Formula & Symmetry & System & Method & Remark & Result \\
\hline
K2TlPO4 & Imm2 & - & r2SCAN+D3(BJ) & doubtful: it includes the strain energy of another functional's geometry & formation energy -2.21 eV/atom \\
cubic Co2 W1 & Fd-3m, cubic & no spin & LDA (VWN) & doubtful: it includes the strain energy of another functional's geometry & energy relative to the ferromagnetic start -0.13 meV per Co atom \\
orthorhombic Co6 Si5 Ti1 & Cmmm, orthorhombic & at 3 GPa & r²SCAN & - & density of states within about 0.4 eV of the Fermi level 0.374 states/eV per atom; spin polarisation near the Fermi level 18.95 %; largest spin moment on one atom 1.100 μB \\
Sn3Ge5 & P-43m & - & r²SCAN & - & density of states within about 0.2 eV of the Fermi level 0.044 states/eV per atom \\
trigonal As1 Cl1 Te1 & P3m1, trigonal & - & PET-MAD-S 1.6+D3(BJ) (machine-learned potential) & - & shear modulus (Hill average) 17.76 GPa; Young's modulus (Hill average) 43.94 GPa; elastic constant C11 69.71 GPa; elastic constant C12 17.47 GPa; elastic constant C13 14.79 GPa; elastic constant C33 33.21 GPa \\
tetragonal O1 S1 Sb1 & I4/mmm, tetragonal & on the lattice of BiSO & DFT-LDA & - & density of states within about 0.2 eV of the Fermi level 0.165 states/eV per atom \\
tetragonal Cu2 Rh1 Ti1 & I4/mmm, tetragonal & +1.5% uniaxial strain along [100] & LDA (VWN) & - & density of states within about 0.2 eV of the Fermi level 0.423 states/eV per atom; mean Fermi velocity 3.775 10⁵ m/s \\
trigonal Ba3 O9 Ru2 Sc1 & P-3m1, trigonal & - & GGA-PBEsol & - & volume 12.9 Å³/atom \\
monoclinic Ge1 Rh5 & C2/m, monoclinic & +1.5% biaxial strain in the (001) plane & MACE-MPA-0 (machine-learned potential) & - & volume 14.4 Å³/atom \\
tetragonal Cr1 Pt1 & P4/mmm, tetragonal & - & DFT-LDA & - & net magnetic moment 0.00 μB/atom \\
rhombohedral Cs1 Cu1 F6 & R-3, rhombohedral & - & HSE & doubtful: two programs disagree under PBEsol & volume 17.9 Å³/atom \\
triclinic In1 Li2 S1 Sc1 Se3 & P1, triclinic & - & r²SCAN & - & mean electron effective mass 0.80 m_e \\